DFT results

Zn2Ta2O7 (C2/m), (021)-oriented surface / r2SCAN+rVV10 (remark: about 1.5 eV less on a face of like energy; the crystal distorts in a learned potential) / E_vac − E_CBM (semilocal DFT): 4.58 eV / ionisation energy I at the semilocal level: 8.48 eV
LiSiB (F-43m), temperature: 300, carriers: electrons, doping: 19 / DFT (r2SCAN) / longitudinal elastic modulus (AMSET input): 312 GPa
Mn3Si4 (I4/mmm), (105)-oriented surface / DFT (r2SCAN) / surface formation energy: 1.43 J m-2
La2IrO6 (P21/c), (10-1)-oriented surface / DFT (r2SCAN) / surface formation energy: 0.88 J m-2
NiRhGe2 (P21/m) / DFT (r2SCAN) / net spin moment: 0.00 μB per atom
PrCd2Sb (P4/mmm) / r2SCAN+rVV10 / cell volume per atom: 25.6 Å^3/atom
Sn3WO6 (C2/c), neutral O vacancy, O-rich / DFT (r2SCAN) / ΔE_f: 4.28 eV
Pd2Au5Zn (P4mm), (112)-oriented surface / DFT (r2SCAN) (remark: on the second side of (112), with the saddle 0.58 eV below the gas) / energy barrier for dissociating gaseous H2S on the surface (r²SCAN): 0.00 eV